[r2SCAN+rVV10] hydroxylated monoclinic ZrO2(-111) with 4.5×10¹⁴ bridging OH/cm², after adsorbing 3.0×10¹⁴ HCl/cm², 1.33 nm² cell (remark: a rebuilt layer, which a real surface needn't reach): ⟨q_Bader⟩, added Cl, CN_Zr = 1 = -0.73 e, mean bonded Cl-Zr interatomic distance, added Cl attached to 1 Zr = 2.627 Å
[r2SCAN+rVV10] initially bare Ag(111), after adsorbing 6.9 F per nm², 0.86 nm² cell: mean atoms-in-molecules (AIM) charge on added F attached to 3 Ag in an fcc hollow = -0.68 e, mean bond length d_F–Ag of an fcc-site F adatom bonded to 3 Ag = 2.255 Å
[r2SCAN+rVV10] rutile SnO2(110), initially clean, with 3.1 adsorbed H per nm², 1.29 nm² cell (remark: a rebuilt layer, which a real surface needn't reach; electrons probably enter the slab's conduction band, so it's sensitive to the cell and method; sensitive to the slab's thickness): ⟨q_Bader⟩, added H, CN_O = 1 = 0.60 e, mean bonded H-O interatomic distance, added H attached to 1 O = 0.968 Å
[r2SCAN+rVV10] Ge(100)-(2×1):H (one H on each dimer atom) with 0.8 H per nm² replaced by F, 1.28 nm² cell: ⟨q_Bader⟩, added F, CN_Ge = 1 = -0.72 e, mean bonded F-Ge interatomic distance, added F attached to 1 Ge = 1.760 Å
[r2SCAN+rVV10] initially bare 4H-SiC(11-20), after adsorbing 3.7 O per nm², 1.07 nm² cell (remark: a lower structure may exist; a rebuilt layer, which a real surface needn't reach): ⟨q_Bader⟩, added O, CN_Si = 2 = -1.68 e, mean bonded O-Si interatomic distance, added O attached to 2 Si = 1.667 Å
[r2SCAN+rVV10] O adsorbed on clean Nb(110), coverage 6.5 nm⁻², 0.92 nm² cell: ⟨q_Bader⟩, added O, CN_Nb = 3 = -1.24 e, mean bonded O-Nb interatomic distance, added O attached to 3 Nb = 2.042 Å
[r2SCAN+rVV10] CoSi2(111) with an Si-Co-Si surface trilayer, originally bare, with an adsorbed N density of 8.2 atoms nm⁻², 1.10 nm² cell (remark: a rebuilt layer, which a real surface needn't reach): ⟨q_Bader⟩, added N, CN_Si = 3 = -2.36 e, mean bonded N-Si interatomic distance, added N attached to 3 Si = 1.763 Å
[r2SCAN+rVV10] initially bare diamond(100), with symmetric dimers (2×1), after adsorbing 4.0 HCl per nm², 1.01 nm² cell (remark: r2SCAN+rVV10's magnetism here may be an artefact): ⟨q_Bader⟩, added H, CN_C = 1 = 0.06 e, mean bonded H-C interatomic distance, added H attached to 1 C = 1.089 Å
[r2SCAN+rVV10] O adsorbed on clean Pd(111), coverage 11.4 nm⁻², 0.79 nm² cell (remark: a rebuilt layer, which a real surface needn't reach; its electronic state is in doubt; r2SCAN+rVV10's magnetism here may be an artefact): ⟨q_Bader⟩, added O, CN_Pd = 3 = -0.73 e, mean bonded O-Pd interatomic distance, added O attached to 3 Pd = 1.970 Å
[r2SCAN+rVV10] initially bare In0.5Ga0.5As(110), after adsorbing 16.5 Cl per nm², 1.46 nm² cell (remark: a rebuilt layer, which a real surface needn't reach; the alloy is an ordered stand-in): ⟨q_Bader⟩, added Cl, CN_Ga = 1 = -0.57 e, mean bonded Cl-Ga interatomic distance, added Cl attached to 1 Ga = 2.148 Å
[r2SCAN+rVV10] initially bare GaN(10-10), after replacing 2 N by 3 O at 2.0 places per nm², 0.99 nm² cell: ⟨q_Bader⟩, added O, CN_Ga = 3 = -1.33 e, mean bonded O-Ga interatomic distance, added O attached to 3 Ga = 1.896 Å
[r2SCAN+rVV10] F-containing a-Al2O3 with 7.2 HF/nm² adsorbed (rearranged structure), 1.11 nm² cell (remark: a rebuilt layer, which a real surface needn't reach; one patch of a glass that a learned potential made): ⟨q_Bader⟩, added F, CN_Al = 2 = -0.90 e, mean bonded F-Al interatomic distance, added F attached to 2 Al = 1.830 Å